Calculated properties

At the MACE-MPA-0 (machine-learned potential) level, Ag1 Au1 Pd2 Sn2 (P3m1) shows an atomic volume of 18.6 Å³ per atom.